{"compound": "Ru(0001)/m-Hf0.5Zr0.5O2(001) (P21/c)/Ru(0001) capacitor under short-circuit boundary conditions", "system": "8 cation planes thick, ordered alloy, clamped to the polar phase's lattice, twofold axis a along the polar phase's long axis, hcp Ru strained to fit the film, abrupt single-domain model, at the wider of its two interfaces", "method": "r2SCAN+rVV10", "remark": "not checked against measurements; the electrode is strained by up to 5.9%", "distance from the film's outermost cations to the electrode's first plane [Å]": 2.79, "buckling of the electrode's first plane [Å]": 0.25, "Bader charge of the nearer half of the electrode [e/nm²]": 0.52, "mean Bader charge of the film's outermost O [e]": -1.23, "greatest height of the film's O beyond its outermost cations [Å]": 1.07}
{"compound": "short-circuited ZrN(111)/Hf0.5Zr0.5O2(001)/ZrN(111) capacitor with a polar Pca2_1 film and Zr-terminated electrodes", "system": "8 cation planes thick, ordered alloy, rock-salt ZrN strained to fit the film, abrupt single-domain model, polarization counted from cubic fluorite, at the interface that the polarization points toward", "method": "r2SCAN+rVV10", "remark": "not checked against measurements; the electrode is strained by up to 6.7%; the film reconstructed here", "distance from the film's outermost cations to the electrode's first plane [Å]": 2.73, "buckling of the electrode's first plane [Å]": 0.30, "Bader charge of the nearer half of the electrode [e/nm²]": 5.59, "mean Bader charge of the film's outermost O [e]": -1.40, "greatest height of the film's O beyond its outermost cations [Å]": 1.40}
{"compound": "short-circuited Ag(001)/PbTiO3(001)/Ag(001) capacitor with a tetragonal P4mm film", "system": "17 cation planes thick, ending in PbO, fcc Ag strained to fit the film, abrupt single-domain model, at the interface that the polarization points away from", "method": "r2SCAN+rVV10", "remark": "not checked against measurements; the electrode is strained by up to 5.0%", "distance from the film's outermost cations to the electrode's first plane [Å]": 2.69, "buckling of the electrode's first plane [Å]": 0.36, "Bader charge of the nearer half of the electrode [e/nm²]": 1.54, "mean Bader charge of the film's outermost O [e]": -1.22, "greatest height of the film's O beyond its outermost cations [Å]": 0.32}
{"compound": "wurtzite Al0.67Sc0.33N(0001) capacitor with short-circuited Pt(111) electrodes", "system": "6 cation planes thick, ordered alloy with zigzag chains of the rarer cation, fcc Pt strained to fit the film, abrupt single-domain model, at the interface that the polarization points toward", "method": "r2SCAN+rVV10", "remark": "not checked against measurements", "distance from the film's outermost cations to the electrode's first plane [Å]": 2.42, "buckling of the electrode's first plane [Å]": 0.07, "Bader charge of the nearer half of the electrode [e/nm²]": -5.31, "mean Bader charge of the film's outermost N [e]": -2.18, "greatest height of the film's N beyond its outermost cations [Å]": -0.47}
{"compound": "a shorted capacitor of polar (Pca21) Hf0.5Zr0.5O2 (111) between Rh(111) electrodes", "system": "6 cation planes thick, ordered alloy, fcc Rh strained to fit the film, abrupt single-domain model, polarization counted from cubic fluorite, at the interface that the polarization points toward", "method": "r2SCAN+rVV10", "remark": "not checked against measurements", "distance from the film's outermost cations to the electrode's first plane [Å]": 2.74, "buckling of the electrode's first plane [Å]": 0.19, "Bader charge of the nearer half of the electrode [e/nm²]": -1.14, "mean Bader charge of the film's outermost O [e]": -1.25, "greatest height of the film's O beyond its outermost cations [Å]": 0.78}
{"compound": "short-circuited TiN(111)/Hf0.5Zr0.5O2(001)/TiN(111) capacitor with a polar Pca2_1 film and Ti-terminated electrodes", "system": "6 cation planes thick, ordered alloy, rock-salt TiN strained to fit the film, abrupt single-domain model, polarization counted from cubic fluorite, at the interface that the polarization points away from", "method": "r2SCAN+rVV10", "remark": "not checked against measurements; the film became distorted at an interface", "distance from the film's outermost cations to the electrode's first plane [Å]": 2.76, "buckling of the electrode's first plane [Å]": 0.18, "Bader charge of the nearer half of the electrode [e/nm²]": 6.07, "mean Bader charge of the film's outermost O [e]": -1.40, "greatest height of the film's O beyond its outermost cations [Å]": 1.66}
{"compound": "tetragonal P4mm BaTiO3(001) slab between two Rh-terminated RhAl(001) contacts held at the same potential", "system": "17 cation planes thick, ending in TiO2, CsCl-type RhAl strained to fit the film, abrupt single-domain model, at the interface that the polarization points toward", "method": "r2SCAN+rVV10", "remark": "not checked against measurements; the electrode is strained by up to 5.7%", "distance from the film's outermost cations to the electrode's first plane [Å]": 2.00, "buckling of the electrode's first plane [Å]": 0.00, "Bader charge of the nearer half of the electrode [e/nm²]": 0.36, "mean Bader charge of the film's outermost O [e]": -1.19, "greatest height of the film's O beyond its outermost cations [Å]": -0.09}
{"compound": "short-circuited thin-film capacitor of (001)-oriented P4mm PbTiO3 contacted by the SrO planes of two SrNbO3(001) electrodes", "system": "17 cation planes thick, ending in TiO2, cubic perovskite SrNbO3 strained to fit the film, abrupt single-domain model, at the interface that the polarization points away from", "method": "r2SCAN+rVV10", "remark": "not checked against measurements", "distance from the film's outermost cations to the electrode's first plane [Å]": 2.20, "buckling of the electrode's first plane [Å]": 0.52, "Bader charge of the nearer half of the electrode [e/nm²]": 3.99, "mean Bader charge of the film's outermost O [e]": -1.30, "greatest height of the film's O beyond its outermost cations [Å]": 0.36}
{"compound": "short-circuited Pt(001)/PbTiO3(001)/Pt(001) capacitor with a tetragonal P4mm film", "system": "17 cation planes thick, ending in TiO2, at -3% biaxial strain, fcc Pt strained to fit the film, abrupt single-domain model, at the interface that the polarization points away from", "method": "r2SCAN+rVV10", "remark": "not checked against measurements", "distance from the film's outermost cations to the electrode's first plane [Å]": 2.50, "buckling of the electrode's first plane [Å]": 0.00, "Bader charge of the nearer half of the electrode [e/nm²]": 2.43, "mean Bader charge of the film's outermost O [e]": -1.07, "greatest height of the film's O beyond its outermost cations [Å]": 0.45}
{"compound": "short-circuited Cr(001)/BaTiO3(001)/Cr(001) capacitor with a tetragonal P4mm film", "system": "16 cation planes thick, ending in TiO2 below and BaO above, bcc Cr strained to fit the film, single domain, polarized away from the top interface, at the interface that the polarization points away from", "method": "r2SCAN+rVV10", "remark": "not checked against measurements; an interface reacted", "distance from the film's outermost cations to the electrode's first plane [Å]": 2.56, "buckling of the electrode's first plane [Å]": 0.40, "Bader charge of the nearer half of the electrode [e/nm²]": 2.01, "mean Bader charge of the film's outermost O [e]": -1.25, "greatest height of the film's O beyond its outermost cations [Å]": 0.61}
{"compound": "wurtzite AlN(0001) capacitor with short-circuited Cu(001) electrodes", "system": "8 cation planes thick, fcc Cu strained to fit the film, abrupt single-domain model, at the interface that the polarization points away from", "method": "r2SCAN+rVV10", "remark": "not checked against measurements; the electrode is strained by up to 6.4%", "distance from the film's outermost cations to the electrode's first plane [Å]": 2.42, "buckling of the electrode's first plane [Å]": 0.05, "Bader charge of the nearer half of the electrode [e/nm²]": 3.28, "mean Bader charge of the film's outermost N [e]": -2.14, "greatest height of the film's N beyond its outermost cations [Å]": 0.63}
{"compound": "a shorted capacitor of polar (Pca21) Hf0.5Zr0.5O2 (001) between W(110) electrodes", "system": "8 cation planes thick, ordered alloy, at +2% biaxial strain, bcc W strained to fit the film, abrupt single-domain model, polarization counted from cubic fluorite, at the interface that the polarization points away from", "method": "r2SCAN+rVV10", "remark": "not checked against measurements", "distance from the film's outermost cations to the electrode's first plane [Å]": 2.77, "buckling of the electrode's first plane [Å]": 0.22, "Bader charge of the nearer half of the electrode [e/nm²]": 3.24, "mean Bader charge of the film's outermost O [e]": -1.25, "greatest height of the film's O beyond its outermost cations [Å]": 1.48}
{"compound": "a shorted capacitor of wurtzite Al0.67Sc0.33N (0001) between SrO-ended SrRuO3(001) electrodes", "system": "8 cation planes thick, ordered alloy with zigzag chains of the rarer cation, cubic perovskite SrRuO3 strained to fit the film, abrupt single-domain model, polarity named as it started, at the interface that the polarization points away from", "method": "r2SCAN+rVV10", "remark": "not checked against measurements; the electrode is strained by up to 6.2%; the film didn't stay uniform, so its phase and any polarization are only the starting ones; an electrode reconstructed", "distance from the film's outermost cations to the electrode's first plane [Å]": 2.72, "buckling of the electrode's first plane [Å]": 0.23, "Bader charge of the nearer half of the electrode [e/nm²]": 1.67, "mean Bader charge of the film's outermost N [e]": -2.08, "greatest height of the film's N beyond its outermost cations [Å]": 0.53}
{"compound": "short-circuited V(001)/BaTiO3(001)/V(001) capacitor with a tetragonal P4mm film", "system": "17 cation planes thick, ending in BaO, bcc V strained to fit the film, abrupt single-domain model, polarity named as it started, at the interface that the polarization points away from", "method": "r2SCAN+rVV10", "remark": "not checked against measurements; the electrode is strained by up to 5.9%; the film lost most of its polarization as it relaxed", "distance from the film's outermost cations to the electrode's first plane [Å]": 2.59, "buckling of the electrode's first plane [Å]": 0.56, "Bader charge of the nearer half of the electrode [e/nm²]": 2.21, "mean Bader charge of the film's outermost O [e]": -1.30, "greatest height of the film's O beyond its outermost cations [Å]": 0.51}
{"compound": "wurtzite Al0.67Sc0.33N(0001) capacitor with short-circuited Al(111) electrodes", "system": "8 cation planes thick, ordered alloy with zigzag chains of the rarer cation, fcc Al strained to fit the film, abrupt single-domain model, with 1 N removed and 1 O added for each outermost cation at its top interface, polarized away from the top interface, at the interface that the polarization points toward", "method": "r2SCAN+rVV10", "remark": "not checked against measurements", "distance from the film's outermost cations to the electrode's first plane [Å]": 2.68, "buckling of the electrode's first plane [Å]": 0.06, "Bader charge of the nearer half of the electrode [e/nm²]": -3.14, "mean Bader charge of the film's outermost N [e]": -2.24, "greatest height of the film's N beyond its outermost cations [Å]": -0.52}
{"compound": "(001)-oriented polar orthorhombic HfO2 (space group Pca2_1) between short-circuited (110)-oriented tungsten electrodes", "system": "8 cation planes thick, bcc W strained to fit the film, abrupt single-domain model, polarization counted from cubic fluorite, at the interface that the polarization points away from", "method": "r2SCAN+rVV10", "remark": "not checked against measurements", "distance from the film's outermost cations to the electrode's first plane [Å]": 2.80, "buckling of the electrode's first plane [Å]": 0.25, "Bader charge of the nearer half of the electrode [e/nm²]": 3.22, "mean Bader charge of the film's outermost O [e]": -1.25, "greatest height of the film's O beyond its outermost cations [Å]": 1.48}